Calculated properties

[PET-OMAD-S (machine-learned potential)] tetragonal AlTiW₂ (P4₂/mmc): ΔH_f = -0.13 eV atom⁻¹
[DFT-LDA] tetragonal GdOH (P4/nmm): conduction-band effective mass = 0.36 m_0